At the PET-OMat-S (machine-learned potential) level, Pb incorporated on the Y sublattice (Pb_Y) in ordered YAs0.5Sb0.5 (space group R-3m) (1 out of 14) shows a substitution energy E_sub of 3.34 eV.

At the SevenNet-0 (machine-learned potential) level, a neutral missing Zr atom (v_Zr) (site 3 of 4) in HfZr4NbN6 (space group P3m1) (36-atom supercell, referenced to the pure elements) shows an energy of formation of 2.33 eV.

According to r2SCAN meta-GGA, the (010) surface of GdSi (space group Pnma) (5.8 Å film) has a WF of 3.42 eV.

At the r²SCAN+SOC level, the (0001) surface of Y2Pt6P (space group R-3m) (17.0 Å film) shows a WF of 4.77 eV.